## orthorhombic Ag4S2F (Cmcm, No. 63)
DFT-r2SCAN results
average net Bader charge per Ag atom: 0.53 e
average net Bader charge per S atom: -0.66 e
average net Bader charge per F atom: -0.78 e